DFT results

SnSb2Te4 in R-3m, No. 166, lutetium incorporated on the antimony sublattice, 1-in-8 replacement / DFT-PBEsol (remark: doubtful: it includes the strain energy of another functional's geometry) / substitution energy -2.78 eV
GaNiCoSc in F-43m, No. 216, neutral scandium on the cobalt site, 32-atom supercell, referenced to the pure elements / DFT-PBEsol / defect formation energy 1.17 eV
ordered PuSb0.75P0.25 in Pm-3m, No. 221 / HSE12s / calculated band gap 0.00 eV
BaGeAs2O8 in C2/m, No. 12, neutral oxygen-site vacancy (site 2 of 3), 36-atom supercell, referenced to the pure elements / r²SCAN+rVV10 / defect formation energy 2.41 eV
Sn2Zn2Sr(100) surface in P21/m, No. 11, 14.0 Å thick film / HSEsol / calculated band gap 0.00 eV
LuSeH in P-6m2, No. 187 / DFT (r2SCAN) / elastic constant C44 71.17 GPa / Poisson's ratio (Hill average) 0.189 / longitudinal speed of sound in a polycrystal 4.537 km/s / transverse speed of sound in a polycrystal 2.809 km/s / elastic Debye temperature 369.6 K
Mo5Ta3 in I4mm, No. 107, neutral molybdenum-site vacancy (site 4 of 4), supercell size: 32 atoms, chemical potential limit: Mo-rich / hybrid DFT (HSE06) (remark: doubtful: it includes the strain energy of another functional's geometry) / defect formation energy 4.60 eV
Cu3P2O8 in R3, No. 146, neutral phosphorus-site vacancy (site 1 of 2), 26-atom simulation cell / PBE0 (remark: not the ground state; doubtful) / calculated widest gap near the Fermi level 2.664 eV